Computed values

formula  symmetry  theory  RI (long-wavelength limit)  electronic dielectric constant  RI at 589 nm  Δn(λ → ∞)  birefringence Δn at 589 nm  photon energy at which the direct absorption coefficient reaches 1 μm⁻¹ [eV]  measured
monoclinic gallium(III) sulfide  C2/m  r²SCAN+rVV10 shifted to the HSE06 gap  2.32  5.37  2.43  0.078  0.084  2.64  Ga2S3 (β, monoclinic, Cc): size of the birefringence 0.0239 (single crystal); Ga2S3 (γ, F-43m): electronic permittivity 5.8 (298 K, infrared reflectivity)